Simulation summary

According to LDA, trigonal Pb$_{3}$Si$_{5}$C$_{4}$ (P3m1) (at 4 GPa) has a density of states within about 0.4 eV of the Fermi level of 0.197 states/eV per atom.

According to LDA, orthorhombic Al$_{3}$NbC$_{4}$ (Cmmm) has a density of states within about 0.2 eV of the Fermi level of 0.519 states/eV per atom.